Computed values

[GGA-PBE] orthorhombic Hf₃SrBa₂O₉ in Amm2, no. 38, on the lattice of Ba2SrTi3O9: effective mass of electrons = 0.45 m₀